Calculated properties

At the HSE06-D3//r²SCAN+rVV10 level, Co(CO)₃(NO) on an a-HfO₂ surface with an OH density of 6.7 nm⁻² (intact molecule, surface coverage 0.84 nm^-2) (remark: not checked against measurements; one small patch, and a learned potential made the glass) shows an adsorption energy (negative if bound) of -0.78 eV. At the HSE06-D3(BJ)//r²SCAN+rVV10 level, bis(cyclopentadienyl)ruthenium adsorbed on a full inhibitor layer of acetic acid (bound by AcOH + OH* → C2H3O2* + H2O; 0.7 per nm²) on methylated amorphous SiO2 (a model of SiOCH), with 2.8 Si-CH3 and 1.4 OH per nm² (1.45 nm² cell) (remark: not checked against measurements; one patch of a glass that a learned potential made; the slab may have a lower form) shows a molecular adsorption energy, E(surface + molecule) − E(surface) − E(molecule) of -0.65 eV. At the HSE06//r²SCAN+rVV10 level, the removal of one surface atom as SiF(g) on Si(100)(2×1)-H (one H atop each dimer atom) with 3.4 F per nm² substituted for H (1.18 nm² supercell) (remark: not checked against measurements; an upper bound) shows a minimum removal energy over the sites sampled, any ligands coming from the surface of 6.16 eV. According to DFT (r2SCAN), an O atom (bonded to 2 In and 1 Zn; 2.92 Å from the defect) at interstitial H (charge -1; as a hydroxyl; nearest metals Zn at 2.5 Å, In at 2.7 Å, In at 2.9 Å, Zn at 3.0 Å and In at 3.4 Å) in InGaZnO₄ (amorphous, low density, 5.24 g/cm³) (remark: such values missed their lab check; a learned potential made the glass; the structure isn't a minimum in HSE06; it may ionize in a larger cell; metals trap two of the electrons, and in HSE06 such forms are almost never as stable as charge +1) has a ¹⁷O C_Q of 4.76 MHz and an EFG asymmetry parameter η of 0.66. According to DFT (LDA), oxygen-deficient Sc-doped rutile TiO₂ (2 Ti-site Sc and 1 O vacancy in 8 f.u.) (most stable configuration found, (101)-oriented film pseudomorphic on MoO₂, P1 symmetry) (remark: not checked against measurements) has a total-energy difference (strained minus stress-free cell) of 43.5 meV per formula unit, a mean in-plane stress σ∥ (tension positive) of 6.9 GPa, an εin-plane imposed through the basal lattice constant (tensile strain positive) of 4.75 % and an in-plane epitaxial strain applied through c (positive for tension) of -8.77 %. According to RPBE//rev-vdW-DF2, Co(tmeda) adsorbed on Co(0001) (tmeda: tetramethylethylenediamine) (remark: the same calculation in rev-vdW-DF2 missed its lab check) has a formation energy (reference phases: Co(s), CH₄(g), NH₃(g), H₂(g)) of 7.28 eV. At the RPBE on rescaled PBEsol geometries level, the NiSi₂(223) surface (unreconstructed fluorite lattice, miscut from (111), terraces capped by a whole Si-Ni-Si triple layer, second most favourable edge in PBEsol with chemical potentials halfway between their limits, 5-coordinate Si as the most undercoordinated atom, 1 additional Si atom per repeat compared with the bulk and terraces) (remark: not checked against measurements) shows a work function Φ of 4.5 eV. According to DFT (r2SCAN), tetragonal (P42/nmc) Hf₀.₅Zr₀.₅O₂ co-doped with La on 3.12% and Sc on 3.12% of the cation sites, with compensating vacancies on 1.56% of the O sites (zero pressure, one Hf₁₅Zr₁₅LaScO₆₃ SQS) (remark: the same calculation in r2SCAN+rVV10 missed its lab check; the tetragonal cell is distorted, and is tetragonal only on average) has a direction-averaged clamped-strain static permittivity of 35.7, a minimum principal value of the static relative permittivity tensor at fixed strain of 20.1, an intermediate principal static κ at fixed strain of 39.0 and a largest principal static dielectric constant at fixed strain of 47.9. According to rev-vdW-DF2//r²SCAN+rVV10, the reaction Hf(NEtMe)4 → C12H31HfN4* + H* (by C-H scission; Hf(NEtMe)4 = tetrakis(ethylmethylamido)hafnium) at a full inhibitor layer of acetic acid (bound by AcOH → C2H3O2* + ½ H2; 6.7 per nm²) on bare Cu(111) surface (surface cell area 1.48 nm²) (remark: not checked against measurements; the inhibitors move aside, over an unknown barrier) has a transition-state energy relative to the separated reactants of 2.18 eV, an activation energy from the adsorbed state of 2.68 eV and a ΔETS = ETS(with inhibitor) − ETS(without inhibitor), best site on each surface of 2.94 eV. At the RPBE level, adsorbed PH₃ on bare Ir(111) (intact molecule, surface coverage 0.98 nm^-2) (remark: at best metastable, as a reacted form is lower in r2SCAN+rVV10) shows a shortest bond from adsorbate P to surface Ir of 2.25 Å. At the hybrid DFT (HSE06) level, nitrogen on the oxygen site with added hydrogen near the interface of a-HfO₂ on a-InGaZn₄O₇ (at a depth of 0.5 Å in amorphous InGaZn₄O₇ from interface 1) (remark: one site in one model; the passivant doesn't stay bonded at the defect; its depth differs with its charge; not checked against measurements) shows a hydrogen binding energy (positive when bound, relative to the free atom) for a charge-conserving reaction at q = +1 of 3.74 eV. At the optB88-vdW//rev-vdW-DF2 level, CO-covered Mo(321) (supercell area of 1.11 nm²) shows an average adsorption energy per adsorbate at a coverage of 0.9 nm⁻² (negative if bound) of -2.12 eV, an average adsorption energy per adsorbate at a coverage of 5.4 nm⁻² (negative if bound) of -2.09 eV, an average adsorption energy per adsorbate at a coverage of 7.2 nm⁻² (negative if bound) of -1.96 eV, an average adsorption energy per adsorbate at a coverage of 9.0 nm⁻² (negative if bound) of -1.88 eV, an average adsorption energy per adsorbate at a coverage of 10.8 nm⁻² (negative if bound) of -1.78 eV and an average adsorption energy per adsorbate at a coverage of 14.4 nm⁻² (negative if bound) of -1.60 eV. According to DFT (r2SCAN), Sn-doped GaN (P63mc, 2.08% of Ga sites substituted, 9.2×10²⁰ cm⁻³) (without spin-orbit coupling, periodic arrangement of neutral dopant atoms, undoped bulk r2SCAN cell dimensions) (remark: not checked against measurements) has a Fermi energy measured from the bottom of the conduction band in the dopant-free host with as many added electrons and a uniform neutralizing background of 1.177 eV. According to optB86b-vdW on r²SCAN geometries, W on Co's site in CoSi2 (Fm-3m) (remark: not checked against measurements) has a dissolution energy of W with elemental bulk W and Co as reference states of 3.30 eV. At the r²SCAN+rVV10 level, perovskite SrTiO₃ with 1 Sr replaced by La and 1 Ti by Al in a supercell of 8 formula units (one special quasirandom structure, stress-free, space group P1, pseudo-cubic axes ordered a ≤ b ≤ c) (remark: not checked against measurements; the cell is polar, so this may be a frozen ferroelectric's response; omits the quantum motion that keeps real SrTiO3 non-polar; includes local shifts around the defects) shows an ionic polarization P_ion (nominal charges) of 1.7 μC cm⁻². According to DFT-PBEsol, rocksalt MgO with 2 Mg replaced by Be in a supercell of 16 formula units (one quasi-random cell, (001) film at 0% biaxial strain, space group Cm, pseudocubic axes a ≤ b, single domain at 0 K and fixed strain) (remark: the same calculation in r2SCAN+rVV10 missed its lab check; r2SCAN+rVV10 misses the rise in permittivity seen in real (Be,Mg)O films) has a minimum eigenvalue of the total (electronic + ionic) dielectric tensor of 9.72, an intermediate principal static dielectric constant of 10.4 and a highest principal value of the static permittivity tensor of 10.9. According to ωB97M-V//ωB97X-D3(BJ), gaseous HfCp(OH) (name: (cyclopentadienyl)(hydroxo)hafnium) (remark: not checked against measurements; spin-contaminated) has an IE_v of 6.39 eV, an adiabatic ionisation potential (AIP) of 6.10 eV, a vertical electron affinity of 0.17 eV, an adiabatic electron affinity EA_ad of 0.19 eV and a vertical detachment energy of the anion of 0.20 eV. According to ωB97M-V/SMD//B3LYP-D4 with no outer waters, the aqueous conversion of [Sc(HO2)2(H2O)4]⁺ (distorted dodecahedral, singlet, ligand bound by 2 O and 2 OH, protonated at coordinated O ×2) to [Sc(HO2)2(H2O)3]⁺ (pentagonal bipyramidal, singlet, ligand bound by 2 O and 2 OH, protonated at coordinated O ×2) (balanced by liquid water; ligand, in any protonation state: peroxide) (remark: not checked against measurements) has a standard-state Gibbs free energy change (25 °C) of 6.6 kJ mol⁻¹. At the DD-PBE0 on HSE06 geometries level, B on Si's site next to C on N's site in beta-Si3N4 (P63/m) (charge -1, spin 1/2, on the N site with 3 Si at a mean 1.73 Å, about Cs symmetry) shows a total spin population on the B atoms of 0.00 electrons, a total spin population on the C atoms of 0.74 electrons, a total spin population on the N atoms of 0.20 electrons and a total spin population on the Si atoms of 0.06 electrons. At the DFT (r2SCAN) level, an intact O₂ molecule in the interstitial space of amorphous In–Ga–Zn oxide (In/Ga/Zn = 3/1/1) (charge -2, as a peroxide ion, with O bonded to In at 2.22 Å, In at 2.38 Å, and O bonded to In at 2.17 Å, In at 2.23 Å, In at 2.27 Å) (remark: a learned potential made the glass) shows an O–O bond length of 1.506 Å, a highest harmonic vibrational frequency of the defect atoms (host fixed) of 845 cm-1 and a mean atoms-in-molecules (AIM) charge of that oxygen of -0.71 e. According to DLPNO-CCSD(T)/CBS//B3LYP-D4 plus ωB97M-V/SMD solvation, the aqueous cleavage of the B-N bond of B(NH2)(OH)-NHB(NH2)2 (a cluster model of boron nitride) by F⁻ (3 further explicit waters, etchant at 1 mol/L, associative path) (remark: this method missed its lab check) has a ΔG of the product complex vs. separated reactants (25 °C) of 36.2 kJ mol⁻¹. According to scalar-relativistic r²SCAN, an isolated pair of neutral H and Ge atoms (lowest electronic state found, the interaction energy over the bare nuclei's repulsion) (remark: not checked against measurements) has a Coulomb screening factor for atoms 0.6 Å apart of 0.0559, a Coulomb screening factor for atoms 0.7 Å apart of 0.0390, a Coulomb screening factor for atoms 0.8 Å apart of 0.0256, a Coulomb screening factor for atoms 0.9 Å apart of 0.0153, a Coulomb screening factor for atoms 1 Å apart of 0.00743 and a Coulomb screening factor for atoms 1.1 Å apart of 0.00158. At the r²SCAN-D4/SMD//B3LYP-D4 with 12 explicit outer waters level, the aqueous equilibrium [Ag(C6H5N3)(H2O)3]⁺ ⇌ [Ag(C6H4N3)(H2O)] + 2 H2O + H⁺ (ligand, in any protonation state: benzotriazole) (remark: the same calculation in ωB97M-V/SMD missed its lab check; the method's mean absolute error on like measurements is 2.6 log units) shows an acid ionization constant (pK_a) at 25 °C of 2.4. At the B2GP-PLYP-D3(BJ)//ωB97X-D3(BJ) level, gaseous Zn(OH)(acac) (name: (acetylacetonato)(hydroxo)zinc) (remark: not checked against measurements) shows an IE_v of 9.09 eV, an adiabatic ionisation potential (AIP) of 8.64 eV, an adiabatic electron affinity EA_ad of 0.28 eV and a vertical detachment energy of the anion of 0.55 eV. At the PBEsol (partly with r²SCAN force constants) + T-matrix and Boltzmann transport level, Mn on C's site in 4H-SiC (P63mc) (4H polytype, quasi-cubic (k) C site, charge +2, 3 unpaired electrons, Mn relaxed off the site, like an interstitial beside a vacancy, no free-carrier scattering, 1e20 defects/cm³, averaged over directions) (remark: the same calculation in r2SCAN missed its lab check on dopants that give free carriers; the defect's scattering is probably a little low; leaves out scattering by the defect's spin or reorientation; from a small supercell, whose images affect the defect strongly) shows a drop in κ_lat at T = 300 K of 70 % and an increase in inverse thermal conductivity at 300 K of 5.5 m K/kW. According to LAK ΔSCF on r²SCAN geometries, a Zn atom (with a share of the trapped electrons; neighbours O at 2.07, 2.07 and 2.15 Å; nearest metal Ga at 2.39 Å; 3.21 Å from the defect) at an O vacancy holding one H (charge -1; as H on metal; the missing O was bonded to 2 Ga and 2 Zn; nearest metals Ga at 1.8 Å, Zn at 2.6 Å, Zn at 2.8 Å, Zn at 3.3 Å and Zn at 3.4 Å) in amorphous gallium-zinc oxide (1:2 Ga:Zn) (remark: not checked against measurements; a learned potential made the glass; metals trap two of the electrons, and in HSE06 such forms are almost never as stable as charge +1; includes a lasting rearrangement of the glass; without the cell's charged background, about 0.2 eV higher per unit of positive charge) has a Zn 2p BE shift vs. mean Zn BE of the defect-free film of -0.32 eV. According to r²SCAN+rVV10, the reaction Al(dmae)* + 2 F* → Al vacancy + AlF2(dmae)(g) (dmae = 2-dimethylaminoethoxide) at a top Al atom (originally bonded to 3 O and 3 F) on surface-fluorinated α-Al₂O₃(0001), 15.3 F nm⁻² (1.37 nm² supercell) (remark: not checked against measurements) has an E_des(etch product) of 3.85 eV. At the r²SCAN with HSE06 band edges level, interstitial Si in HfZrO4 (P21) (an ordered alloy, in the growth that favours it most, with chemical potentials relative to the elements of -0.02 eV for Si) (remark: a lower state may be missing; not checked against measurements) shows an E_f(q = -3, EF = E_VBM) of 21.09 eV. At the ωB97M(2) with measured sublimation enthalpies level, the reaction Ru(cymene)(chd)(g) + 5 H2(g) → Ru(s) + 8 C2H4(g) (chd: 1,3-cyclohexadiene, cymene: p-cymene) (remark: the same calculation in ωB97M-V missed its lab check) shows an enthalpy change of the reaction at 298 K of 3.62 eV. According to ωB97M-V/SMD//B3LYP-D4, the first transition state in the aqueous cleavage of the Ta-O bond of TaO(OH)2-OTaO(OH)2 (a cluster model of Ta2O5) by HF with H3O⁺ (3 further explicit waters, etchant at 1 mol/L, its parts already together, a path on which the metal first binds the new group; at this point: Ta-F forms) has a Ta–O(leaving group) Wiberg bond index of 1, an IAO charge on the central Ta atom of 2.07 e, a charge of the departing O atom in the intrinsic atomic orbital basis of -0.78 e and a Wiberg bond order of the Ta–F bond being formed of 0.07. According to PBEsol + defect scattering theory, the B interstitial (Bᵢ) in CoSi (P2₁3) (remark: not checked against measurements; only the initial slope, as a whole at.% may add far less; may not be converged with the cell's size) has a residual resistivity per atomic percent in the dilute limit of 609 μΩ cm per at.%. At the DFT-PBEsol level, diffusion of the interstitial O along the Σ5 (210)[001] symmetric tilt grain boundary in CsCl-type NiAl (remark: not checked against measurements) shows a point-defect segregation energy from bulk NiAl (negative if exothermic) of -2.08 eV.